Calculated properties

Calculations on a free-standing (112) film of 8 cation layers cut from tetragonal (P42/nmc) Hf0.5Zr0.5O2 (indexed on a 3.6 × 3.6 × 5.2 Å cell, Hf and Zr in alternate planes, with 2 × (O replaced by 2 F) on each face per 37 Å² cell) with r2SCAN+rVV10 (remark: not checked against measurements) yield a mean bond length of F bound to 1 cation (at the surface) of 1.89 Å, a mean Bader charge of F bound to 1 cation (at the surface) of -0.67 e, a mean bond length of F bound to 2 cations (at the surface) of 2.15 Å, a mean Bader charge of F bound to 2 cations (at the surface) of -0.76 e, a mean bond length of O bound to 3 cations (at the surface) of 2.06 Å and a mean Bader charge of O bound to 3 cations (at the surface) of -1.30 e.
With r2SCAN+rVV10, we obtain for a free-standing (111) slab of monoclinic (P21/c) HfO2 with 5 cation layers (after adsorption of 4 HF per 49 Å² on each of the two surfaces) (remark: not checked against measurements) a mean bond length of F bound to 1 cation (at the surface) of 1.99 Å, a mean Bader charge of F bound to 1 cation (at the surface) of -0.74 e, a mean bond length of F bound to 2 cations (at the surface) of 2.07 Å, a mean Bader charge of F bound to 2 cations (at the surface) of -0.76 e, a mean bond length of O bound to 3 cations (at the surface) of 2.07 Å and a mean Bader charge of O bound to 3 cations (at the surface) of -1.29 e.
With r2SCAN+rVV10, we obtain for a free-standing (-111) film of 5 cation layers cut from monoclinic (P21/c) ZrO2 (with 2 × (O replaced by 2 F) on each face per 44 Å² cell) (remark: not checked against measurements) a mean bond length of F bound to 1 cation (at the face with the lower vacuum level) of 1.93 Å, a mean Bader charge of F bound to 1 cation (at the face with the lower vacuum level) of -0.71 e, a mean bond length of F bound to 2 cations (at the face with the lower vacuum level) of 2.17 Å, a mean Bader charge of F bound to 2 cations (at the face with the lower vacuum level) of -0.76 e, a mean bond length of F bound to 3 cations (at the face with the lower vacuum level) of 2.23 Å and a mean Bader charge of F bound to 3 cations (at the face with the lower vacuum level) of -0.79 e.